optB86b-vdW predicts that cubic perovskite barium iridate has a spin moment of Ir of 0.00 μB.